At the r²SCAN level, trigonal AgInS₂ [P3m1] (in the unit cell of AgInSe₂) shows a mean Fermi velocity of 2.689 10⁵ m/s.

At the HSE03 level, BaSrCa2N8 [P2] shows a density of states within about 0.4 eV of the Fermi level of 0.391 states/eV per atom and a highest zone-centre vibration of the computed cell of 1669 cm⁻¹.

At the DFT-LDA level, Hf3NbCN3 [Amm2] shows a density of states within about 0.2 eV of the Fermi level of 0.314 states/eV per atom.

According to HSE, CaHf2Ir2 [I4/mmm] has a volume of 22.0 Å³/atom.